With MS2, we obtain for a neutral vacancy on the Ta sublattice in NbTaHfC₃ [Imm2, #44] (30 atoms/cell) a near-Fermi-level density of states (DOS, window half-width ≈ 0.4 eV) of 0.247 states/eV per atom.
Calculations on substitutional Zn on the In site (next to 1 In and 3 Te) in In₂TeSe [R3m, #160] (-4.5% biaxial strain in the (0001) plane (indexed on the ordered cell), 12.5% Zn doping) with PBE+D3(BJ) (remark: doubtful) yield a net spin magnetic moment per cell of 0.329 μ_B and a largest local spin magnetic moment μ_spin of 0.049 μ_B.
With r²SCAN, we obtain for substitutional Sn on the Ga site in GaInAg₂Te₄ [I4̄, #82] (1 out of 4) (remark: doubtful) a net spin magnetic moment per cell of 0.495 μ_B and a largest local spin magnetic moment μ_spin of 0.078 μ_B.
Calculations on PbCdI4 [P2/m] with HSE06 yield a calculated energy gap of 2.93 eV.